DFT results

| crystal | case | functional | remark | result |
|---|---|---|---|---|
| splitting of RhCl(CO)₂* into RhCl(CO)* and CO* on the (111) face of rhodium with preadsorbed hydrogen at 6.0 × 10¹⁴ cm⁻² | 1.01 nm² surface supercell | RPBE//rev-vdW-DF2 | the saddle has no imaginary mode on a rigid slab; the saddle is mainly another motion than the bond's breaking | activation energy from the adsorbed reactant 0.20 eV; E_TS − E(gas-phase reactant) -1.48 eV; coverage-induced shift of the transition-state energy from its clean-surface value, both relative to the gas phase 0.18 eV |
| a-In-Ga-O (cation ratio In:Ga = 2:1) | Ga atom (bonded to 5 O; 3.84 Å from the defect) at an O vacancy (charge 0; the missing O was bonded to 4 In; nearest metals In at 1.9 Å, In at 2.1 Å, In at 2.2 Å, In at 2.6 Å and In at 3.6 Å) | HSE06 on r²SCAN geometries | such values missed their lab check; a learned potential made the glass; it may ionize in a larger cell; the sign means little, as η is near 1 | ⁷¹Ga quadrupolar coupling constant C_Q -8.0 MHz |
| (2×1)-reconstructed Si₀.₅Ge₀.₅(100) with each dimer atom capped by one Cl | reaction Si2H6 → SiH2(SiH3)* + H* (opening one of the surface's Si-Ge bonds), in-plane cell area 1.22 nm², pressure of the gas 10 Pa | transition-state theory on HSE06-D3(BJ)//r²SCAN+rVV10 | r2SCAN+rVV10 missed its lab check on sticking probabilities; a lower path may exist; a lower, reacted state exists; one random arrangement of the alloy; with estimated vibrations | log k (base 10, k in s⁻¹) for the surface reaction from the adsorbed state at 250 °C -6.8 |
| first transition state in the wet etching of SiO₂ by F⁻(aq), modeled as Si-O bond breaking in the Si(OSiH₃)₂(OH)-OSiH₃ cluster | 3 further explicit waters, etchant at 1 mol/L, associative path; at this point: Si-F forms | B3LYP-D4/C-PCM | - | Si–O distance to the leaving group 1.648 Å; modulus of the imaginary frequency ω_i 128 1/cm; silicon–fluorine separation along the forming bond 2.125 Å; angle of the bond being formed to the leaving-group bond 83 deg |
| gas-phase ion-pair formation e⁻ + tBu → Me2C=CH2⁺ + H⁻ + e⁻ | parent molecule: tert-butyl radical | PBE0-D3(BJ)//ωB97X-D3(BJ) | not checked against measurements | reaction threshold energy from thermochemistry at 0 K 9.89 eV |
| substrate-free HfO₂ film 2 cation layers thick, cut parallel to the (110) plane of the tetragonal P42/nmc crystal | indexed in a 3.6 × 3.6 × 5.2 Å basis, double-sided H₂O adsorption, 2 per side per 26 Å² cell | HSE06 on r²SCAN+rVV10 geometries | this method missed its lab check; sensitive to the arrangement of H; the k-mesh can miss a band edge | average bulk-referenced IP of the two surfaces 6.49 eV |
| N dangling bond with three Ga back bonds close to the interface of HfO₂ on (0001) GaN | N-face GaN(000-1)/HfO₂, interface no. 2, 1.3 Å on the GaN side | hybrid DFT (HSE06) | one site in one model; the defect moves or rebonds away from this site; this method failed its lab check on Si and SiC | (+1/-1) charge transition level above the VBM of GaN 1.51 eV; trap depth below the GaN conduction band edge, +1/-1 transition 1.70 eV; trap energy E_T − E_V for the +1/-1 transition, with respect to the a-HfO₂ valence band 2.18 eV; conduction band minimum of amorphous HfO₂ minus the (+1/-1) charge transition level 3.37 eV |
| organosilicate glass (SiCOH) with CH3/Si = 1/3 (Si₃₀C₁₀O₅₅H₃₀ model) | one CH4 molecule, lowest-energy interstitial site of one cell, centre 2.38 Å from the nearest pristine host atom, shortest nonbonded contact H···H 2.27 Å, static configuration | r²SCAN+rVV10 | the glass is a bond-switching model | net Bader charge on the molecule 0.01 e; largest bond distance within the molecule 1.093 Å; largest atomic displacement u_max (glass atoms only) 0.48 Å; glass deformation energy E_def 0.02 eV |